DFT results

freestanding (110)-oriented HfO2 thin film 7 cation layers thick, cut from the ferroelectric orthorhombic Pca2_1 phase, polar axis c, bare by r2SCAN+rVV10 (remark: not checked against measurements) → mean bond length of O bound to 2 cations (at the face with the lower vacuum level) 2.00 Å, mean Bader charge of O bound to 2 cations (at the face with the lower vacuum level) -1.26 e, mean bond length of O bound to 3 cations (at the face with the lower vacuum level) 2.10 Å, mean Bader charge of O bound to 3 cations (at the face with the lower vacuum level) -1.31 e
a free-standing (100) film of 6 cation layers cut from non-polar orthorhombic (Pbcn) ZrO2, indexed on a 5.0 × 5.6 × 5.2 Å cell, at +1.5% biaxial strain, bare by r2SCAN+rVV10 (remark: not checked against measurements; the Pbcn crystal isn't quite a minimum) → mean bond length of O bound to 2 cations (at the surface) 1.97 Å, mean Bader charge of O bound to 2 cations (at the surface) -1.23 e